* trigonal CaCePd₂As₂ [P3̄m1, No. 164]: PET-OMat-S (machine-learned potential) shear modulus (Hill average) 31.07 GPa, Young's modulus (Hill average) 82.31 GPa, elastic constant C11 161.5 GPa, elastic constant C12 90.82 GPa, elastic constant C13 44.85 GPa, elastic constant C33 83.81 GPa
* monoclinic Pd₃PtNi₆ [Cm, No. 8], Cm-ordered, unlike-pair fraction 41%: PET-OMat-S (machine-learned potential) shear modulus (Hill average) 66.86 GPa, Young's modulus (Hill average) 179.4 GPa, highest zone-centre vibration of the computed cell 259.9 cm⁻¹, energy relative to the Pm order with 54% unlike pairs -12.67 meV/atom, Poisson's ratio (Hill average) 0.342, longitudinal speed of sound in a polycrystal 4.969 km/s
* tetragonal SrCuSeF [P4/nmm, No. 129]: r2SCAN shear modulus (Hill average) 21.07 GPa, Young's modulus (Hill average) 57.24 GPa, elastic constant C11 131.7 GPa, elastic constant C12 30.26 GPa, elastic constant C13 49.98 GPa
* trigonal Zr₂SnSe₆ [P3̄1m, No. 162]: BEEF-vdW shear modulus (Hill average) 10.40 GPa, Young's modulus (Hill average) 26.45 GPa, elastic constant C11 77.44 GPa, elastic constant C12 23.58 GPa, elastic constant C13 4.70 GPa, elastic constant C33 14.26 GPa
* hexagonal Zr₃IrPdIn₃ [P6̄, No. 174]: SevenNet-l3i5 (machine-learned potential) shear modulus (Hill average) 27.01 GPa, Young's modulus (Hill average) 75.04 GPa, elastic constant C11 151.7 GPa, elastic constant C12 93.02 GPa, elastic constant C13 95.81 GPa, elastic constant C33 141.5 GPa
* Hf2ZrNi4Si4 [Immm]: MACE-MPA-0 (machine-learned potential) shear modulus (Hill average) 106.4 GPa, Young's modulus (Hill average) 264.6 GPa, Poisson's ratio (Hill average) 0.243, longitudinal speed of sound in a polycrystal 6.096 km/s, transverse speed of sound in a polycrystal 3.552 km/s, elastic Debye temperature 484.1 K
* monoclinic InSb₃S₂Te₄ [Pm, No. 6]: SevenNet-0+D3(BJ) (machine-learned potential) shear modulus (Hill average) 10.97 GPa, Young's modulus (Hill average) 29.50 GPa, Poisson's ratio (Hill average) 0.344
* rhombohedral BeHg₂ZnTe₄ [R3m, No. 160]: MACE-MPA-0 (machine-learned potential) shear modulus (Hill average) 16.88 GPa, Young's modulus (Hill average) 44.59 GPa, elastic constant C11 64.92 GPa, elastic constant C12 30.36 GPa, elastic constant C13 25.01 GPa, elastic constant C33 84.10 GPa